DFT results

formula & symmetry & functional & centroid of the Cu-projected phonon DOS [cm^-1] & centroid of the Ga-projected phonon DOS [cm^-1] & centroid of the Al-projected phonon DOS [cm^-1] \\
\hline
Cu8Ga2Al & C2/m & DFT (r2SCAN) & 157 & 159 & 270 \\